Computed values

bare monoclinic HfO2(001), O atom (in HO2; bonded to O, and to Hf of the surface) of reacted H2O2 (split into HO2 (on Hf) and H (on O)), coverage 0.95 per nm² / r²SCAN on r²SCAN+rVV10 geometries (remark: the surface is metastable, as it has a lower form; other products may be lower; less sure, as electrons probably drifted into a level that the hole pulls down) / Bader charge on core-ionised O, counting the hole's positive charge -0.33 e / adsorbate's uptake of Bader electrons in response to core ionisation (overstates the charge transfer) 0.41
In diffusion along the coincidence interface between Cu (111) and the (0001) face of β-Si3N4, commensurate 9:1 interface supercell, rotated 0°, Si3N4 strained -0.3%/-0.3% / RPBE (remark: the same calculation in r2SCAN missed its lab check; an idealized interface) / E_segr vs the solute in its ground-state site in bulk Cu (<0 = bound) -0.41 eV